Calculated properties

* triclinic MoS$_{3}$ (molybdenum trisulphide) [P1]: r2SCAN+rVV10 cell volume per atom 21.2 Å³ per atom